First-principles data

With rev-vdW-DF2, we obtain for the reaction SiH2I2* → SiHI2* + H* on Si-terminated C54-TiSi2(111) precovered with 5.9 I per nm² (1.36 nm² cell) (remark: not checked against measurements; the surface itself rearranges; the layer rearranges into a higher form than its reference, and a lower one may exist; the layer has a lower arrangement that the search missed) a reaction energy for separately adsorbed reactants and products of -0.07 eV.